According to HSE06 on r²SCAN geometries, an In atom (bonded to 5 O; 3.69 Å from the defect) at an O vacancy (charge +2; the missing O was bonded to 1 In, 1 Ga and 1 Zn; nearest metals In at 2.6 Å, Zn at 2.7 Å, Zn at 2.8 Å, Ga at 2.9 Å and In at 3.1 Å) in amorphous InGaZnO$_4$ quenched at 270 K/ps (remark: such values missed their lab check, which had only other elements; a learned potential made the glass; includes a lasting rearrangement of the glass) has a QCC C_Q for In-115 of 278 MHz.